Calculated properties

Q: What does r2SCAN meta-GGA give for Os replacing Ru at the I2 fault, (0001) plane, in Ru (P6₃/mmc, No. 194) (remark: this method missed its lab check)?
A: The Δγ per 1% of sites (dilute random solution estimate) is 0.8 mJ/m².

Q: What does r2SCAN meta-GGA give for hafnium replacing copper at the intrinsic stacking fault on the (111) plane in Cu (Fm3̄m, No. 225) (remark: this method missed its lab check)?
A: The Δγ per 1% of sites (dilute random solution estimate) is -3.5 mJ/m².

Task: estimate the r2SCAN (VASP) result for Sn solute atom at an Ge lattice site, coherent TB on (111), in Ge (Fd3̄m, No. 227) (charge 0) (remark: not checked against measurements; no larger than its uncertainty).
Answer: Δγ per 1% of sites (dilute random solution estimate) -0.3 mJ/m²

Q: What does r2SCAN meta-GGA give for Ni solute atom at an Pt lattice site, coherent TB on (111), in Pt (Fm3̄m, No. 225) (remark: this method missed its lab check)?
A: The Δγ per 1% of sites (dilute random solution estimate) is -1.0 mJ/m².

Task: estimate the r2SCAN (VASP) result for zirconium replacing aluminum at the intrinsic stacking fault on the (111) plane in Al (Fm3̄m, No. 225) (remark: this method missed its lab check; the reference site may not be converged).
Answer: Δγ per 1% of sites (dilute random solution estimate) -16.2 mJ/m²

Q: What does r2SCAN meta-GGA give for Cd replacing Os at the I2 fault, (0001) plane, in Os (P6₃/mmc, No. 194) (remark: this method missed its lab check; the reference site may not be converged)?
A: The Δγ per 1% of sites (dilute random solution estimate) is -48.1 mJ/m².

Q: What does r2SCAN (VASP) give for Al solute atom at an B lattice site, coherent TB on (111), in BAs (F4̄3m, No. 216) (a rotation twin, charge 0) (remark: not checked against measurements; no larger than its uncertainty)?
A: The change in the fault energy per 1% of sites (of the B sites, estimated for a dilute random solution) is 0.1 mJ/m².

Task: estimate the r2SCAN meta-GGA result for zinc replacing rhodium at the intrinsic stacking fault on the (111) plane in Rh (Fm3̄m, No. 225) (remark: this method missed its lab check).
Answer: Δγ per 1% of sites (dilute random solution estimate) -10.5 mJ/m²

Task: estimate the r2SCAN meta-GGA result for tin replacing iridium at the intrinsic stacking fault on the (111) plane in Ir (Fm3̄m, No. 225) (remark: this method missed its lab check).
Answer: Δγ per 1% of sites (dilute random solution estimate) -19.2 mJ/m²

Q: What does r2SCAN (VASP) give for aluminum replacing gold at the intrinsic stacking fault on the (111) plane in Au (Fm3̄m, No. 225) (remark: this method missed its lab check)?
A: The Δγ per 1% of sites (dilute random solution estimate) is -2.8 mJ/m².

Task: estimate the r2SCAN meta-GGA result for Sn on Zr's site at the I2 stacking fault on (0001) in Zr (P63/mmc) (remark: this method missed its lab check).
Answer: Δγ per 1% of sites (dilute random solution estimate) -21.6 mJ/m²

Task: estimate the r2SCAN (VASP) result for Al on Ag's site at the intrinsic stacking fault on (111) in Ag (Fm-3m) (remark: this method missed its lab check; no larger than its uncertainty).
Answer: Δγ per 1% of sites (dilute random solution estimate) -0.7 mJ/m²